Simulation summary

Crystal; Space group; System; Functional; Distance between Nb and its nearest neighbor N in the -2 charge state [Å]; Nb dopant offset from the lattice site at q = -2 [Å]
ordered Sc0.125Al0.875N; Cm, #8; niobium on the aluminum site (NbAl), ordered compound, not a random alloy, Wyckoff site 2a, 4 × N at d_avg = 1.91 Å; r2SCAN; 2.10; 0.54